DFT results

formula	symmetry	system	method	remark	result
wurtzite ZnO	P63mc	Bi on Zn's site, charge +2, spin 1/2, about C3v symmetry	PBEsol on HSE06 geometries	another electronic state than HSE06's; not a gapped ground state in this method	total spin population on the Bi atoms 0.06 electrons; total spin population on the O atoms 0.75 electrons; total spin population on the Zn atoms 0.19 electrons
diamond cubic elemental silicon	-	Bi_Si-N_i associate, charge state +1, total spin 1/2, point group approx. Cs	DD-PBE0 on HSE06 geometries	sensitive to the k-mesh	total spin population on the Bi atoms 0.06 electrons; total spin population on the N atoms 0.03 electrons; total spin population on the Si atoms 0.91 electrons
alpha-germanium	-	Bi_Ge-P_Ge associate, at the experimental lattice constants, +1 charge state, spin-1/2, near-Cs symmetry	PBEsol on HSE06 geometries	this charge is never the stable one	total spin population on the Bi atoms 0.09 electrons; total spin population on the Ge atoms 0.76 electrons; total spin population on the P atoms 0.15 electrons